Q: What does RPBE ΔSCF on r²SCAN+rVV10 geometries give for a surface Co atom (bonded to 9 Co, and to Ru of the adsorbate; level with the adsorbate-free surface's top heavy atom; one of 3 alike) beside intact adsorbed RuCp2 on pristine Co(0001) (coverage 1.19 × 10¹⁴ cm⁻²) (remark: its lab check passed, but had no case like this; partly dissociated, with a bond stretched by over 18%; its calibration, in a metal, may not carry over; at best metastable, as a reacted form is lower; about the mean of a spin-split line)?
A: The Co 2p3/2 core-level binding energy (CLBE, Fermi-level reference, aligned to one measured peak) is 778.25 eV.